Within r2SCAN + SOC, valence-band holes in triclinic Sr$_{2}$Sc$_{2}$(B$_{2}$O$_{5}$)(BO$_{3}$)$_{2}$ (space group P$\bar{1}$) is found to have a thermoelectric power at 300 K and a carrier density of 1e+18 cm⁻³ of 681 uV/K, a thermoelectric power at 300 K and a carrier density of 1e+19 cm⁻³ of 483 uV/K, a thermoelectric power at 300 K and a carrier density of 1e+20 cm⁻³ of 288 uV/K and a thermoelectric power at 300 K and a carrier density of 1e+21 cm⁻³ of 108 uV/K.

Within r2SCAN + SOC, valence-band holes in tetragonal NbAs (niobium monoarsenide) (space group I4$_{1}$md) (remark: The undoped crystal's own electrons and holes change the coefficient by 10 μV/K or more up to 10²⁰ per cm³ at 300 K, up to 10²⁰ at 600 K and up to 10²¹ at 900 K, and the second set's often at heavier doping and lower temperature too. Those values, of which some even have their sign reversed, hang on the overlap, and on giving electrons and holes the same relaxation time. r2SCAN can close a real gap. HSE06 gives these bands no gap) is found to have a thermoelectric power at 300 K and a carrier density of 1e+18 cm⁻³ of -14 uV/K, a thermoelectric power at 300 K and a carrier density of 1e+19 cm⁻³ of -4 uV/K, a thermoelectric power at 300 K and a carrier density of 1e+20 cm⁻³ of 67 uV/K and a thermoelectric power at 300 K and a carrier density of 1e+21 cm⁻³ of 32 uV/K.

Within HSE06 + SOC, n-type carriers in tetragonal Pb$_{4}$Zr$_{3}$TiO$_{12}$ (PZT 75/25) (space group I4mm) is found to have a thermoelectric power at 300 K and a carrier density of 1e+18 cm⁻³ of -360 uV/K, a thermoelectric power at 300 K and a carrier density of 1e+19 cm⁻³ of -173 uV/K and a thermoelectric power at 300 K and a carrier density of 1e+20 cm⁻³ of -49 uV/K.

Within HSE06 + SOC, valence-band holes in cubic LiCa$_{4}$B$_{3}$N$_{6}$ (space group Im$\bar{3}$m) is found to have a thermoelectric power at 300 K and a carrier density of 1e+18 cm⁻³ of 558 uV/K, a thermoelectric power at 300 K and a carrier density of 1e+19 cm⁻³ of 361 uV/K, a thermoelectric power at 300 K and a carrier density of 1e+20 cm⁻³ of 177 uV/K and a thermoelectric power at 300 K and a carrier density of 1e+21 cm⁻³ of 51 uV/K.